Calculations on C₇H₅P [Pc] (same cell size and shape as C₇H₅As) with rVV10 yield an electron effective mass m* of 2.26 m0.
Calculations on Sr4PSbICl [P-1] (P-1 order) with WC (remark: doubtful: it includes the strain energy of another functional's geometry) yield an energy relative to the P2/m ordering of -3.587 meV atom⁻¹.
With DFT (PBEsol), we obtain for Mn₅V₃ [Cmmm] (same cell size and shape as Mo₅V₃) (remark: doubtful) a reflectance R at λ = 589 nm of 54.22 %, an index of refraction n for 589 nm light of 3.854, an extinction coefficient κ (λ = 589 nm) of 3.180, an index of refraction n for 193 nm light of 1.172 and an extinction coefficient κ (λ = 193 nm) of 2.105.
With ωB97X, we obtain for Cs₂SrSnGeTe₄ [Cm] a calculated E_g (direct) of 5.157 eV.
Calculations on MnReIr₈ [P4/m] (parallel spins) with DFT (r2SCAN) (remark: doubtful) yield a cell volume per atom of 14 Å3/atom.
With HSE12, we obtain for SnPb2STe2 [C2/m] (Immm order) (remark: doubtful: it includes the strain energy of another functional's geometry) an energy relative to the Imm2 ordering of 13.09 meV atom⁻¹.
With rev-vdW-DF2, we obtain for CO2 [Pnma] an electron effective mass m* of 0.77 m0.
With DFT (PBEsol), we obtain for LaCoSbS [R3̄m] a cell volume per atom of 23 Å3/atom.
With MS-PBEl, we obtain for Ba₂SrCaP₂O [Immm] a cell volume per atom of 28 Å3/atom.
With BEEF-vdW, we obtain for WMoSSe₂Te [P3m1] ((0001)-plane biaxial strain: -2%) an energy difference ΔE with respect to the unstrained lattice of 11.71 meV atom⁻¹ and an average in-plane stress (σ_xx + σ_yy)/2 (tensile > 0) of -4.182 GPa.
With MACE-MPA-0 (machine-learned potential), we obtain for CaPtO3 [Cmcm] a G_VRH of 65.42 GPa, a VRH-averaged elastic modulus E of 170.8 GPa, a Voigt-Reuss-Hill Poisson ratio ν_VRH of 0.305, a longitudinal wave velocity of the polycrystalline aggregate of 5.412 km s⁻¹, a transverse elastic wave velocity in the polycrystal of 2.864 km s⁻¹ and an elastic Debye temperature θ_D of 418.8 K.
With vdW-DF-C09, we obtain for Sc₃Pd₂Zn₃Ga [P6̄] a heat of formation of -0.6 eV/atom.
Calculations on Cs₂AgAuS₂ [Pmma] with DFT (PBEsol) yield a cell volume per atom of 28 Å3/atom.
With PET-OMAD-S (machine-learned potential), we obtain for BaAlCuS₃ [Cmcm] a cell volume per atom of 19 Å3/atom.
Calculations on IrNi₂Si₄ [R3̄m] with DFT (PBEsol) yield a calculated E_g of 0.0 eV.
With DFT (r2SCAN), we obtain for Ba2In7Sn [P-4m2] (-0.5% uniaxial strain along [110]) a cell volume per atom of 31 Å3/atom.
Calculations on Mg2HfZrN4 [P2/m] (+1% biaxial strain in the (001) plane) with MGGAC yield a m_h* (harmonic average over directions) of 0.507 m0.
Calculations on CeY₂In₃ [P4/mmm] with HISS yield a calculated E_g of 0.0 eV.
Calculations on CuZrF6 [P-3] with r2SCAN+D3(BJ) yield a heat of formation of -3.1 eV/atom.
With DFT (r2SCAN), we obtain for UPtSn [P6̄2m] (+1.5% axial strain along [11̄00] at fixed cross-section) a magnetic moment of 1.0 Bohr magnetons per atom.
Calculations on K₂YAsO₄ [P2/m] with HSE06+BSE yield an optical transition energy (median) of 6.004 eV.
Calculations on C₁₆H₁₀ZnN₄O₂ [P1̄] (at p = 3 GPa) with rVV10 yield a cell volume per atom of 9 Å3/atom.
Calculations on Ca₄AsSe₂Cl [I4/mmm] with DFT (PBEsol) yield a G_VRH of 30.76 GPa, a VRH-averaged elastic modulus E of 75.52 GPa, an elastic stiffness c11 of 114.1 GPa, an elastic stiffness c12 of 17.97 GPa and an elastic stiffness c13 of 18.00 GPa.
Calculations on PdAg [P2₁/m] with DFT (PBEsol) yield a crystal density of 11.44 g/cm³, an average distance from each atom to its closest neighbor of 2.776 angstrom, a lattice parameter a of 2.791 angstrom, a unit-cell edge length b of 4.601 angstrom, a cell length c of 4.843 angstrom and an angle between the a and c axes of the conventional cell of 90.16 °.